DFT results

Formula & Space group & System & Functional & Remark & Result & measured \\
\hline
chalcopyrite zinc germanium arsenide & I$\bar{4}$2d & - & r²SCAN & - & E$_{form}$ -0.2 eV/atom & formation enthalpy -73.2 kJ/mol \\
SrRhSn4 & Cmcm & (130) surface & RPBE & - & workfunction 4.0 eV & - \\
spinel cobalt rhodite & - & neutral vacant oxygen site & r2SCAN with the RPA's correction & - & formation energy of a neutral O vacancy including the random phase approximation correction 3.51 eV & - \\
ZrMoO5 & C2/c & start: r²SCAN & GW (G₀W₀@r2SCAN) & - & calculated E$_{gap}$ 4.6 eV & - \\
monoclinic Ga$_2$FeMn$_3$ & Cm & - & r²SCAN & 76% if the elements aren't told apart & Wulff area fraction of the main facet family 39 % & - \\
Mg3HgTe4 & P-43m & - & r²SCAN & - & magnetization M 0.0 μ_B/atom & - \\
CuC2N3 & Cmcm & (110) surface & r2SCAN+rVV10 & - & E$_{surf}$ 0.2 J/m2 & - \\
Tl2GeTeO6 & R3 & - & r2SCAN+rVV10 & - & mass density 7.15 g/cc; decomposition energy (negative if stable) -23 meV/atom; cohesive energy E$_c$ 4.17 eV/atom & - \\
(001)-oriented orthorhombic In$_2$Ca$_3$O$_6$ surface & Pmc2$_1$ & - & r²SCAN & - & E$_{surf}$ 1.3 J/m2 & - \\
ZrNbN & P4/nmm & neutral N vacancy & r²SCAN & - & ΔM$_{tot}$ per vacancy 0.00 μ_B & - \\
(010)-oriented orthorhombic lanthanum tantalate surface & - & - & r²SCAN & - & E$_{surf}$ 0.8 J/m2 & - \\
triclinic MnPb$_{15}$S$_{48}$ & P1 & - & r2SCAN+rVV10 & - & shear modulus G 11 GPa; modulus of elasticity in tension 27 GPa & - \\
Ca3WO6 & P21/c & - & r²SCAN & - & self-trapped hole (STH) binding energy 0.906 eV; depth of the hole polaron level 2.28 eV & - \\
orthorhombic Ga$_4$Bi$_2$O$_9$ & Pbam & - & r²SCAN & - & high-frequency dielectric constant ε$_∞$ (r2SCAN) 4.33 & - \\
HgIn4Te2Se & P2/m & (111) surface & r2SCAN+rVV10 & - & workfunction 4.3 eV & - \\
tetragonal AgRh$_{23}$Nb$_8$ & P4/mmm & - & r²SCAN & - & mass density 11.48 g/cc; decomposition energy (negative if stable) 34 meV/atom; cohesive energy E$_c$ 6.13 eV/atom; DOS at the Fermi level 0.56 per eV per atom & - \\
orthorhombic Sn$_5$Cu$_6$Dy$_3$ & Immm & - & r2SCAN+rVV10 & - & mass density 9.19 g/cc; decomposition energy (negative if stable) 15 meV/atom; DOS at the Fermi level 0.26 per eV per atom & - \\
Cu2MgSnS4 & I-42m & (001) surface & r²SCAN & on (001), next to Cu and S & energy barrier for dissociating gaseous H$_2$ on the surface (r²SCAN) 1.598 eV; r2SCAN energy of H$_2$ fragments coadsorbed on neighboring sites 1.57 eV & - \\
(101)-oriented monoclinic ScBiS$_2$ surface & P2$_1$/m & - & r²SCAN & - & workfunction 4.7 eV & - \\
trigonal Mg$_2$BaP$_2$ & P$\bar{3}$m1 & - & r²SCAN & - & mass density 3.28 g/cc; decomposition energy (negative if stable) -116 meV/atom; cohesive energy E$_c$ 3.58 eV/atom & - \\
Sc6CoBi2 & P-62m & (10-10) surface & r²SCAN & - & r2SCAN molecular adsorption energy of NH$_3$ -0.98 eV & - \\
monoclinic Nb$_2$TiC$_3$ & C2/m & - & r²SCAN & - & mass density 6.85 g/cc; decomposition energy (negative if stable) -2 meV/atom; cohesive energy E$_c$ 7.51 eV/atom; DOS at the Fermi level 0.31 per eV per atom & - \\
orthorhombic ZnLa$_2$O$_4$ & Pnma & - & r²SCAN & - & volume per atom 17 Å3/atom & - \\
monoclinic Ga$_7$Li$_2$ & C2/m & - & r2SCAN+rVV10 & - & shear modulus G 45 GPa; modulus of elasticity in tension 107 GPa & - \\